Simulation summary

Q: What does a learned potential give for melt-quenched amorphous Se-As-Si (37 at.% As and 20 at.% Si, balance Se)?
A: The mass density is 3.627 g/cm3, the number density is 32.45 atoms/nm³ and the mean number of nearest neighbours per atom is 2.778.

Q: What does r2SCAN+rVV10 give for melt-quenched amorphous ITZO (Zn:In:Sn = 70:17:13) (remark: a learned potential made the glass)?
A: The mass density is 6.138 g/cm3, the Young's modulus is 112 GPa, the average cation CN is 4.68, the average bond length is 2.037 Å and the formation energy E_f is -1.65 eV atom⁻¹.

Task: estimate the r2SCAN+rVV10 result for amorphous Al29Si28Ba22Ge21 oxide (remark: a learned potential made the glass).
Answer: mass density 3.628 g/cm3, Young's modulus 59.4 GPa, average cation CN 4.87, average bond length 2.108 Å and formation energy E_f -2.86 eV atom⁻¹

Task: estimate the r2SCAN+rVV10 result for melt-quenched amorphous Te-Se-As-S (30 at.% Se, 27 at.% As and 7 at.% S, balance Te) (remark: a learned potential made the glass).
Answer: mass density 4.874 g/cm3, Young's modulus 17.9 GPa, mean number of nearest neighbours 2.36, average bond length 2.550 Å and formation energy E_f 0.0357 eV atom⁻¹